Compound & Case & Method & Remark & Result \\
\hline
Mo (110), bare & reaction MoF6 → MoF4* + F* + F* at a full inhibitor layer of aniline (bound by aniline → C6H6N* + ½ H2; 2.6 per nm²), lateral cell area 1.54 nm², under 10 Pa of gas & transition-state theory on optB88-vdW//r2SCAN+rVV10 & not checked against measurements; each molecule is taken to wait as the bound ion; the inhibitors move aside, over an unknown barrier; with estimated vibrations & log10 of the reverse rate constant in s⁻¹ (400 °C) 2.8 \\
a-SiO₂ (4.1 OH/nm²) & reaction O-H* + Ru(EtCp)2 → O-Ru(EtCp)* + EtCpH (Ru(EtCp)2 = bis(ethylcyclopentadienyl)ruthenium) at a full inhibitor layer of hexamethyldisilazane (bound by SiMe3(NHSiMe3) + H* → SiC3H9* + SiC3H11N; 2.8 per nm²), less one molecule per cell,, lateral cell area 1.45 nm², under 10 Pa of gas & transition-state theory on HSE06-D3(BJ)//r2SCAN+rVV10 & not checked against measurements; one patch of a glass that a learned potential made; the slab has a lower form; with estimated vibrations & log10 of the rate constant of desorption of the gaseous product in s⁻¹ (250 °C) 11.7 \\
bare Cu(111) surface relative to amorphous InGaZnO₄ with 6.9 OH nm⁻² & initial uptake of tetrakis(tert-butoxo)hafnium with no inhibitor, precursor pressure of 10 Pa & transition-state theory on rev-vdW-DF2//r2SCAN+rVV10 (no better than guessing on published processes) & this method missed its lab check on sticking probabilities; first steps on ideal surfaces, not a film's selectivity; one patch of a glass that a learned potential made; the limits are for a further step that takes 1 s or no time; the slab has a lower form; this approach missed its lab check on selectivity; uptake on InGaZnO4 may be too high & lower limit of log10 of the uptake rate on Cu(111) over that on InGaZnO4 (250 °C) -7.8; lower limit of log10 of the uptake rate on Cu(111) over that on InGaZnO4 (350 °C) -9.7; upper limit of log10 of the uptake rate on Cu(111) over that on InGaZnO4 (250 °C) -4.9; upper limit of log10 of the uptake rate on Cu(111) over that on InGaZnO4 (350 °C) -5.4 \\
adsorbate-free amorphous Al₂O₃ & bis(ethylbenzene)molybdenum adsorbed, slab cell with a surface area of 1.11 nm² & transition-state theory on r2SCAN+rVV10 & crowded by its periodic images; includes a rearrangement of the surface; one patch of a glass that a learned potential made & Arrhenius activation energy of molecular desorption (250 °C) 1.58 eV; log10 of the prefactor of molecular desorption in s⁻¹ (250 °C) 19.1; log10 of the rate constant of molecular desorption in s⁻¹ (150 °C) 0.3; log10 of the rate constant of molecular desorption in s⁻¹ (250 °C) 3.9; log10 of the rate constant of molecular desorption in s⁻¹ (350 °C) 6.3; log10 of the rate constant of molecular desorption in s⁻¹ (450 °C) 8.1 \\
Ru (0001), bare & H2O adsorbed on a full inhibitor layer of trimethylamine (bound by NMe3 → C3H8N* + ½ H2; 3.2 per nm²), slab cell with a surface area of 1.57 nm² & r2SCAN+rVV10 & includes a rearrangement of the surface & shortest distance from the molecule's H to the surface's Ru 2.63 Å; net Bader charge of the adsorbed molecule -0.09 e \\
Cu (110), bare & reaction [C6H6N]* + MoCl5 → Cl* + [C6H6N]MoCl4* at a full inhibitor layer of aniline (bound by aniline → C6H6N* + ½ H2; 3.7 per nm²), slab cell with a surface area of 1.08 nm² & rev-vdW-DF2//r2SCAN+rVV10 & not checked against measurements; a lower path may exist; an unconfirmed saddle & transition-state energy (relative to the separated reactants) -0.21 eV \\
bare (100) face of TiN & reaction TiBr4 → TiBr3* + Br* at a full inhibitor layer of butanethiol (bound by BuSH → C4H9S* + ½ H2; 5.6 per nm²), less one molecule per cell,, slab cell with a surface area of 1.78 nm² & optB88-vdW//r2SCAN+rVV10 & not checked against measurements; an unconfirmed saddle; the inhibitors move aside, over an unknown barrier; the reference layer relaxed to a lower form & transition-state energy (relative to the separated reactants) 0.57 eV; activation barrier (from the adsorbed state) 1.18 eV; shift of the transition-state energy by the inhibitor (inhibited less uninhibited surface, each at its best site) 3.55 eV \\
a-HfO₂ (6.7 OH/nm²) & reaction [C3H3N2]H* + HfCl4 → [C3H3N2]HfCl3* + HCl at a full inhibitor layer of imidazole (bound by imidazole + OH* → C3H3N2* + H2O; 3.3 per nm²), lateral cell area 1.19 nm², under 10 Pa of gas & transition-state theory on HSE06-D3(BJ)//r2SCAN+rVV10 & not checked against measurements; an unconfirmed saddle; one patch of a glass that a learned potential made; with estimated vibrations & log10 of the net rate per site in s⁻¹, ignoring competing reactions (150 °C) -14.3; log10 of the net rate per site in s⁻¹, ignoring competing reactions (250 °C) -9.0; log10 of the net rate per site in s⁻¹, ignoring competing reactions (350 °C) -5.5 \\